Simulation summary

fluorinated monoclinic ZrO2(-111), with 18.0 F per nm², reaction Zr* + DME(g) → Zr(DME)* (DME = 1,2-dimethoxyethane) at a top Zr atom (originally bonded to 6 F; already out on the surface, 6.4 Å from its lattice site), in a rebuilt form of the surface, 1.33 nm² cell / r2SCAN+rVV10 (remark: not checked against measurements; includes a rearrangement of the surface; the surface has many rebuilt forms, and lower ones may exist; the surface is metastable, as it has a lower form) / ΔE$_{rxn}$ for the ligand-uptake step -2.43 eV